DFT results

| Formula | Symmetry | Theory | Maximum spin magnetic moment on a single atom [μ_B] |
|---|---|---|---|
| RbCrSe2O8 | P-3m1 | PBE+U | 2.900 |